{"formula": "ordered MgAl₀.₂₅In₀.₇₅", "sg": "R3̄m", "xc": "DFT-PBEsol", "E_form [eV atom⁻¹]": -0.05}
{"formula": "Sn₂BiNbO₆", "sg": "R3", "xc": "rev-vdW-DF2", "E_form [eV atom⁻¹]": -1.85}
{"formula": "In4Ga2PAs5", "sg": "Cm", "xc": "DFT-PBE", "E_form [eV atom⁻¹]": -0.27}
{"formula": "ordered Ba₀.₅Sr₀.₅TeO₃", "sg": "Pm", "xc": "DFT-r2SCAN", "remark": "doubtful: it includes the strain energy of another functional's geometry", "E_form [eV atom⁻¹]": -2.13}
{"formula": "FeB₄", "sg": "Pnnm", "xc": "DFT-PBE", "remark": "doubtful: it includes the strain energy of another functional's geometry", "E_form [eV atom⁻¹]": -0.17}
{"formula": "NaBiO₂", "sg": "I4₁/amd", "xc": "DFT-r2SCAN", "E_form [eV atom⁻¹]": -1.45}
{"formula": "ZrSiTe", "sg": "P4/nmm", "xc": "DFT-r2SCAN", "remark": "doubtful: it includes the strain energy of another functional's geometry", "E_form [eV atom⁻¹]": -0.86}
{"formula": "Ge₂BiSbTe₅", "sg": "Cm", "xc": "DFT-PBE", "remark": "doubtful: it includes the strain energy of another functional's geometry", "E_form [eV atom⁻¹]": -0.06}